We ran r2SCAN meta-GGA on ZnTe in No. 216 (under uniaxial tension along [100], all other stress components relaxed) (remark: past the first instability in r2SCAN) and found that its distance between the Zn-Te neighbours that the load stretches most (at 30% tensile strain) is 2.840 Å, its distance between the Zn-Te neighbours that the load stretches most (at 32.5% tensile strain) is 2.864 Å, its distance between the Zn-Te neighbours that the load stretches most (at 35% tensile strain) is 2.888 Å, its distance between the Zn-Te neighbours that the load stretches most (at 37.5% tensile strain) is 2.913 Å, its distance between the Zn-Te neighbours that the load stretches most (at 40% tensile strain) is 2.937 Å and its distance between the Zn-Te neighbours that the load stretches most (at 42.5% tensile strain) is 2.956 Å.